Compound, Space group, Theory, Fraction of the CBM spin texture along a single axis (r2SCAN) [%], CB-edge spin splitting Δ_c from r2SCAN [meV], "Uniaxial share of the spin texture around the valence band maximum, calculated with r2SCAN [%]", r2SCAN spin splitting at the valence band maximum [meV], Rashba coupling strength α_R at the bottom of the conduction band in r2SCAN [eV Å]
Tl3AsSe3, No. 160, r²SCAN with spin-orbit coupling, 50, 6, 50, 31, 0.27